[HSE06] 4H-SiC [P63mc], Co on Si's site, 4H polytype, hexagonal (h) Si site, charge +1 (remark: from a small supercell, whose images affect the defect strongly): Co–C interatomic distance (4 closest C neighbours) = 1.87 Å, force constant k of the Co–C stretch (4 nearest C atoms) = 9.2 eV/Å²